DFT results

Compound	Symmetry	System	Method	Result
B2 YCu	-	(110) face, 12.1 Å thin film	DFT (PBEsol)	mean distance to the nearest neighbour 2.859 Å; distance between the film's outermost nuclei 9.774 Å; shortest distance between two atoms 2.794 Å
rhombohedral InGaSSe	R3m, rhombohedral	isolated sheet, 2 ML	PBE+D3(BJ)	mean distance to the nearest neighbour 2.508 Å; height between the outermost atoms 13.04 Å; mean spacing of the layers 8.021 Å
wurtzite MgTe	P6_3mc, hexagonal	(10-10) face, 4.0 Å thin film	DFT (PBE)	mean distance to the nearest neighbour 2.740 Å; distance between the film's outermost nuclei 1.972 Å; shortest distance between two atoms 2.740 Å
oP10-FeB4	-	(010) face, 10.5 Å thin film	DFT (PBEsol)	mean distance to the nearest neighbour 1.741 Å; distance between the film's outermost nuclei 9.944 Å; shortest distance between two atoms 1.632 Å